First-principles data

The reaction O-H* + SiH4 → O-SiH3* + H2 (first ligand exchange) on α-cristobalite SiO2(101) with 4.9 single silanols per nm² (1.63 nm² cell) was studied in r2SCAN+rVV10 (remark: not checked against measurements), where its adsorption energy before reaction (negative if bound) equals -0.22 eV, its ΔE$_{rxn}$ from the separated reactants to the separated products equals -0.89 eV, its reaction energy ΔE, separated reactants → adsorbed products (before desorption) equals -0.94 eV and its desorption energy E$_{des}$ (gaseous product) equals 0.05 eV.
Within rev-vdW-DF2//r2SCAN+rVV10, the reaction Si2H6(g) → Si2H5* + H* (dissociative adsorption) at two neighbouring rebonded atoms at a step's foot (bare Si and bare Si) on clean stepped Si(001)-2×1 with rebonded SB steps (A = 4.73 nm² per surface cell) (remark: not checked against measurements; other bonds change too; the steps were kept buckled, though a level form with spins is lower in some methods) is found to have an adsorption energy before reaction (negative if bound) of -0.68 eV.
Within HSE06-D3(BJ)//r2SCAN+rVV10, the etch step (*Ge)2(*GeCl)SiCl + HCl(g) → (*Ge)2SiCl2 + *GeHCl (HCl breaking the Si-Ge dimer bond) on dimerized Si$_{0.5}$Ge$_{0.5}$(100)-(2×1) with all dimer atoms singly capped by chlorine (at the silicon atom that originally has one 2.04 Å Si-Cl bond and 2.38, 2.39 and 2.46 Å Si-Ge bonds, losing the 2.46 Å bond, 1.22 nm² per cell) (remark: not checked against measurements; one random arrangement of the alloy) is found to have a reactant adsorption energy (negative if bound) of -0.18 eV and an E(product) − E(separated reactants) of -0.11 eV.
Within HSE06-D3(BJ)//r2SCAN+rVV10, the etch step (*Ge)(*GeH)2GeF + HCl(g) → (*Ge)(*GeH)GeClF + *GeH2 (HCl breaking the Ge-Ge chain bond) on Ge(110), with one H on each top Ge atom (1.36 nm² cell) (remark: not checked against measurements) is found to have a reactant adsorption energy (negative if bound) of -0.34 eV and an E(product) − E(separated reactants) of 0.35 eV.
The reaction NH3(g) → NH2* + H* (dissociative adsorption; NH2 goes to the Al adatom and H to the N rest atom) at an adatom and the nearest rest atom (bare Al and bare N) on clean AlN(000$\bar{1}$) with a 2×2 Al-adatom reconstruction (A = 1.00 nm² per surface cell) was studied in rev-vdW-DF2//r2SCAN+rVV10 (remark: not checked against measurements), where its adsorption energy before reaction (negative if bound) equals -1.71 eV and its energy of the product relative to the separated reactants equals -2.95 eV.
The reaction O-H* + AlMe3 → O-AlMe2* + CH4 (first ligand exchange) on hydroxylated monoclinic HfO2(001), with 7.6 bridging OH per nm² (in-plane supercell area of 1.06 nm²) was studied in rev-vdW-DF2//r2SCAN+rVV10 (remark: not checked against measurements), where its reactant adsorption energy (negative if bound) equals -1.53 eV, its ΔE$_{rxn}$ (separated reactants → separated products) equals -2.26 eV, its ΔE from infinitely separated reactants to infinitely separated products for the best of the sites tested equals -3.03 eV, its ΔE (separated reactants → adsorbed products, before desorption) equals -2.48 eV and its desorption energy of the gaseous byproduct equals 0.22 eV.